DFT results

PBEsol ΔSCF on r2SCAN geometries gives an Y dopant on a Zr site paired with an Y dopant on a Zr site in m-ZrO2 (charge 0, atom: Y with 6 O at 2.16 to 2.31 Å, part of the defect) (remark: such values missed their lab check, which had only other elements) an Y 3d BE shift referenced to the yttrium-on-zirconium defect with charge -1 of 0.43 eV.

HSE06 ΔSCF on r2SCAN geometries gives an Y dopant on a Hf site paired with a F dopant on an O site in HfZrO4 (space group Pc) (polar orthorhombic phase, Hf and Zr in alternate (001) planes, charge 0, on the O site with 2 Hf at 2.04 to 2.13 Å and 1 Zr at 2.17 Å, atom: Y with 1 F at 2.20 Å and 6 O at 2.20 to 2.33 Å, part of the defect) (remark: such values missed their lab check, which had only other elements) an Y 3d BE shift referenced to the yttrium-on-hafnium defect with charge -1 of 0.45 eV.

r2SCAN ΔSCF gives an Y dopant on an Al site paired with a Hf dopant on an Al site in wurtzite AlN (charge +1, atom: Y with 5 N at 2.15 to 3.03 Å, part of the defect) (remark: such values missed their lab check, which had only other elements) an Y 3d BE shift referenced to the yttrium-on-aluminum defect with charge 0 of 0.58 eV, an initial-state Y 3d binding-energy shift with respect to the Y_Al defect with charge 0 of 0.60 eV and an Y 3d XPS shift due to final-state effects (referenced to yttrium substituting for aluminum in the 0 charge state) of -0.02 eV.

HSE06 ΔSCF on r2SCAN geometries predicts that the H interstitial paired with an Y dopant on an Al site in alpha-Al2O3 (charge +1, atom: Y with 7 O at 2.04 to 3.06 Å, part of the defect) (remark: such values missed their lab check, which had only other elements) has an Y 3d BE shift referenced to the yttrium-on-aluminum defect with charge 0 of 0.66 eV.